| compound | symmetry | functional | formation enthalpy [eV atom⁻¹] |
|---|---|---|---|
| Al2LaSi2 | No. 164 | r²SCAN | -0.5 |